First-principles data

When Fe(SeO3)F in P21/c is calculated with r²SCAN+U, the maximum atomic magnetic moment μ_max is 4.00 μ_B, the saturation magnetic polarisation J_s is 0.00 T and the energy of the lowest non-ferromagnetic order relative to the ferromagnetic state is -31 meV per magnetic atom. We ran r²SCAN on Zr5Os in C2/m, monoclinic and found that its ΔH_f is -0.17 eV/atom.